Calculated properties

With r2SCAN, we obtain for trigonal Tl₂TcF₆ (thallium technetium fluoride) (P3̄m1, trigonal) a mean on site force constant (Tl) of 27 N/m, a mean on site force constant (Tc) of 635 N/m and a mean on site force constant (F) of 117 N/m.

Calculations on tetragonal intermetallic Y₂Au₃GaAl₄ (P4̄m2, tetragonal) with r2SCAN yield a superconducting temperature at other mu star (0.10) of 0.66 K and a superconducting temperature at other mu star (0.16) of 0.12 K.